- Lu3ScZn2In2 (space group I4mm): PBEsol volume per atom 21.4 Å^3/atom
- Bi1 Ca2 Rb2 Sb1 (space group P4mm), uniaxially strained by -1.5% along [100]: r2SCAN min. optical phonon freq. at Γ (imag. as negative) 45.70 cm-1, average high-frequency dielectric constant 5.721, long-wavelength index of refraction (isotropic average) 2.392
- 4H-Ge (space group P63/mmc), started as P63/mmc: r2SCAN min. optical phonon freq. at Γ (imag. as negative) 51.88 cm-1, lattice thermal conductivity (κ$_{xx}$ + κ$_{yy}$ + κ$_{zz}$)/3 at room temperature 44.75 W/m·K, lattice thermal conductivity perpendicular to the c axis at room temperature 47.14 W/m·K, lattice contribution to the c-axis thermal conductivity at room temperature 39.98 W/m·K, Tr(κ$_L$)/3 at room temperature with zero isotopic mass variance 50.69 W/m·K; vs experiment: Ge (cubic, Fd-3m): thermal conductivity 0.58 W/(cm K) (300 K); Ge (diamond, Fd-3m): thermal conductivity 59.9 W/(m K) (300 K), thermal conductivity 0.6 W/(cm K) (300 K)
- Co4 Nb1 Si4 Ta3 (space group P$\bar{4}$3m): r2SCAN maximum phonon frequency at Γ (simulation cell) 381.0 cm-1, energy relative to the composition-weighted average of NbCoSi and TaCoSi in their F$\bar{4}$3m forms -0.154 meV per atom
- C2 Nb1 Ti1 W2 (space group Pm): r2SCAN D$_{calc}$ 11.45 g/cm3, average nearest-neighbor distance 2.111 Å, cell parameter a 4.774 Å, b-axis lattice constant 3.063 Å, unit-cell edge length c 5.280 Å, conventional unit-cell parameter β 90.16 degrees
- Ag4 Br1 Cl3 (space group I$\bar{4}$2m), uniaxially strained by +1.5% along [001]: PBEsol min. optical phonon freq. at Γ (imag. as negative) 15.40 cm-1
- Cu2 Ga1 Ti1 (space group F$\bar{4}$3m): WC density of states N(E) averaged over approximately E$_F$ ± 0.2 eV 0.514 states/eV per atom, ⟨v$_F$⟩ 3.795 10⁵ m/s
- NaLiSn2F6 (space group R3): PBEsol elastic tensor component C$_{13}$ 6.42 GPa, elastic tensor component C$_{33}$ 20.04 GPa, elastic tensor component C$_{44}$ 6.65 GPa, Poisson's ratio (Voigt–Reuss–Hill average) 0.325, longitudinal sound speed in the polycrystalline material 2.550 km/s, aggregate shear-wave velocity V$_S$ 1.298 km/s
- Cu2NiAl3 (space group P4/mmm): r2SCAN out-of-plane (c-axis) ρλ product 12.95 10⁻¹⁶ Ω m²
- Al5As3Sb2 (space group Imm2): BEEF-vdW volume per atom 26.3 Å^3/atom
- Hf2 Ni1 (space group I4/mcm): PBEsol density of states N(E) averaged over approximately E$_F$ ± 0.2 eV 1.026 states/eV per atom
- Br4 In1 K3 (space group I4/mmm), +3.6% biaxial strain in (001), no Poisson relaxation: PBEsol (remark: without LO-TO splitting) highest optical phonon frequency at Γ 118 cm-1
- K1 La1 Se2 (space group P6$_3$/mmc): r2SCAN min. optical phonon freq. at Γ (imag. as negative) 30.71 cm-1, average high-frequency dielectric constant 4.787, long-wavelength index of refraction (isotropic average) 2.188, extraordinary minus ordinary refractive index -0.280
- Hf1 Nb1 O4 (space group I4$_1$md): r2SCAN average nearest-neighbor distance 2.033 Å, cell parameter a 6.806 Å, unit-cell edge length c 6.333 Å, mean bond length between the Nb site and its 6 nearest neighbours 2.049 Å
- Sn2ZnN (space group C2/m): PBEsol density of states N(E) averaged over approximately E$_F$ ± 0.2 eV 0.313 states/eV per atom, ⟨v$_F$⟩ 9.056 10⁵ m/s
- Ag2 Cd1 Sn1 Te4 (space group I$\bar{4}$2m): r2SCAN D$_{calc}$ 5.851 g/cm3, average nearest-neighbor distance 2.792 Å, cell parameter a 6.457 Å, unit-cell edge length c 13.03 Å, mean bond length between the Sn site and its 4 nearest neighbours 2.795 Å
- Ag1 As1 Ba2 (space group Fm$\bar{3}$m): MACE-MPA-0 (machine-learned potential) longitudinal sound speed in the polycrystalline material 2.792 km/s, aggregate shear-wave velocity V$_S$ 1.518 km/s, elastic Debye temperature θ$_D$ 155.7 K
- Hf3 In2 Ru1 (space group P4/mmm): r2SCAN D$_{calc}$ 11.92 g/cm3, average nearest-neighbor distance 2.944 Å, cell parameter a 3.122 Å, unit-cell edge length c 12.38 Å, mean bond length between the In site and its 8 nearest neighbours 3.121 Å
- Se4 Sn3 Te2 (space group P$\bar{3}$m1), uniaxially strained by +1.6% along [11$\bar{2}$0]: LDA (remark: doubtful: it relaxed to a cell whose proportions differ from the given one's by over 8%) min. optical phonon freq. at Γ (imag. as negative) 20.60 cm-1
- Bi1 Cd1 I1 S2 (space group C2/m): PET-OMat-S (machine-learned potential) (remark: without LO-TO splitting) highest optical phonon frequency at Γ 290 cm-1
- Ge1 Ti1 (space group P$\bar{6}$m2), in the SnGe lattice: r2SCAN magnetic moment 0.25 μ_B/atom
- Cl4 Ga1 Li1 (space group I$\bar{4}$): HSE06 calculated energy band gap 6.42 eV
- Rb3NbSeTe3 (space group R3m), -2.4% biaxial strain in the (0001) plane: GLLB-SC calculated direct gap E$_g$,dir 2.166 eV
- Cr1 W4 (space group I4/m): SevenNet-l3i5 (machine-learned potential) polycrystalline shear modulus in the Voigt-Reuss-Hill approximation 63.22 GPa, Young's modulus (Voigt–Reuss–Hill average) 175.9 GPa, elastic tensor component C$_{11}$ 358.6 GPa, elastic tensor component C$_{12}$ 220.6 GPa, elastic tensor component C$_{13}$ 235.7 GPa, elastic tensor component C$_{33}$ 327.7 GPa